Calculated properties

Crystal, Symmetry, Case, Theory, Remark, Result
Ba₅Nb₂O₁₀, Cmc2₁, holes, HSE06 with spin–orbit coupling, "The holes are so heavy that they may hop rather than move in bands, which the calculation assumes", S at carrier concentration 1e+18 cm⁻³ and T = 300 K 781 uV/K; S at carrier concentration 1e+19 cm⁻³ and T = 300 K 582 uV/K; S at carrier concentration 1e+20 cm⁻³ and T = 300 K 384 uV/K; S at carrier concentration 1e+21 cm⁻³ and T = 300 K 186 uV/K
Bi₂TeI, R-3m, n-type conduction, r²SCAN with spin–orbit coupling, "The undoped crystal's own electrons and holes change the coefficient by 10 μV/K or more up to 10²⁰ per cm³ at 300 K, up to 10²⁰ at 600 K and up to 10²⁰ at 900 K, and the second set's often at heavier doping and lower temperature too. Those values hang on the overlap, and on giving electrons and holes the same relaxation time. r2SCAN can close a real gap. HSE06 gives these bands no gap", S at carrier concentration 1e+18 cm⁻³ and T = 300 K -9 uV/K; S at carrier concentration 1e+21 cm⁻³ and T = 300 K -9 uV/K
elpasolite Cs₂NaInF₆, -, holes, HSE06 with spin–orbit coupling, "The holes are so heavy that they may hop rather than move in bands, which the calculation assumes", S at carrier concentration 1e+18 cm⁻³ and T = 300 K 830 uV/K; S at carrier concentration 1e+19 cm⁻³ and T = 300 K 632 uV/K; S at carrier concentration 1e+20 cm⁻³ and T = 300 K 433 uV/K; S at carrier concentration 1e+21 cm⁻³ and T = 300 K 236 uV/K
bismuth copper oxytelluride, P4/nmm, n-type conduction, r²SCAN with spin–orbit coupling, "The undoped crystal's own electrons and holes change the coefficient by 10 μV/K or more up to 10²⁰ per cm³ at 300 K, up to 10²⁰ at 600 K and up to 10²¹ at 900 K, and the second set's often at heavier doping and lower temperature too. Those values, of which some even have their sign reversed, hang on the overlap, and on giving electrons and holes the same relaxation time. r2SCAN can close a real gap. HSE06 gives these bands a gap of 0.20 eV", S at carrier concentration 1e+18 cm⁻³ and T = 300 K 8 uV/K
YGaI, P-3m1, holes, r²SCAN with spin–orbit coupling, "The undoped crystal's own electrons and holes change the coefficient by 10 μV/K or more up to 10²¹ per cm³ at 300 K, up to 10²¹ at 600 K and up to 10²¹ at 900 K, and the second set's often at heavier doping and lower temperature too. Those values, of which some even have their sign reversed, hang on the overlap, and on giving electrons and holes the same relaxation time. r2SCAN can close a real gap. HSE06 gives these bands no gap", S at carrier concentration 1e+21 cm⁻³ and T = 300 K 9 uV/K
BaAgBiTe₃, P2₁/m, n-type conduction, r²SCAN with spin–orbit coupling, "The undoped crystal's own electrons and holes change the coefficient by 10 μV/K or more up to 10¹⁹ per cm³ at 600 K and up to 10²⁰ at 900 K, and the second set's often at heavier doping and lower temperature too. Those values hang on the gap, and on giving electrons and holes the same relaxation time. r2SCAN usually makes a gap too narrow. HSE06 gives these bands a gap of 0.54 eV", S at carrier concentration 1e+21 cm⁻³ and T = 300 K -11 uV/K
SnSiP3, Pnma, holes, HSE06 with spin–orbit coupling, -, S at carrier concentration 1e+18 cm⁻³ and T = 300 K 1 uV/K; S at carrier concentration 1e+19 cm⁻³ and T = 300 K 1 uV/K; S at carrier concentration 1e+21 cm⁻³ and T = 300 K -3 uV/K
Zn₂Al₂S₅, P2₁, n-type conduction, r²SCAN with spin–orbit coupling, -, S at carrier concentration 1e+21 cm⁻³ and T = 300 K -60 uV/K